Calculated properties

With rMS-RPBEl, we obtain for TiZr2HfS2O6 (#5) (remark: doubtful) a m_h* (harmonic average over directions) of 1.030 m₀.

With evGW0@r2SCAN, we obtain for a neutral Pt antisite on the S site (Pt(S)) in PtHfS2Se2 (#164) (24-atom cell) a calculated maximum gap around the Fermi energy of 1.727 eV and a calculated E_gap (HOMO-LUMO) of 1.727 eV.